First-principles data

Calculations on TlPbF3 in Pnma with r²SCAN+rVV10 yield a net moment of 0.00 μB per atom.
With PBE, we obtain for BeSrS₂ in I4̄2d, #122 a net moment of 0.00 μB per atom.